DFT results

* monoclinic ZrO2 [P21/c], Hf on Zr's site next to Ti on Zr's site, charge -2, spin 1, about C1 symmetry, nucleus: Ti with 7 O at 2.15 to 2.34 Å, part of the defect and with the most spin: PBEsol on HSE06 geometries (remark: transition-metal guests' couplings missed their lab check; the orbital term is left out, and may be large) axial component of the ⁴⁷Ti hyperfine tensor, (A∥ − a_iso)/2 -2.76 MHz